DFT results

InB4P3As2 (space group Imm2)
functional: DFT (PBEsol)
formation energy: -0.05 eV/atom

In6P3Sb2As (space group C2/m)
functional: DFT-LDA
remark: doubtful: it includes the strain energy of another functional's geometry
formation energy: -0.02 eV/atom